Calculations on Cl on Se's site in zinc-blende ZnSe in F-43m with DD-RSH-CAM yield a closest chlorine–zinc distance, charge state +1 of 2.55 Å and a distance of the Cl atom from the lattice site, charge +1 of 0.03 Å.